Simulation summary

* monoclinic Ag₂SiO₃ [No. 11], cell parameters taken from Ag₂CO₃: DFT-r2SCAN (remark: without LO-TO splitting) highest Γ-point phonon frequency 1165 1/cm
* WMoRu6 [P-6m2], -1% uniaxial strain along [0001]: DFT-PBE electronic density of states near the Fermi level (within about 0.2 eV) 1.039 states/eV per atom, E(ε) − E(0) 2.345 meV/atom, σ (uniaxial, tension positive) -5.004 GPa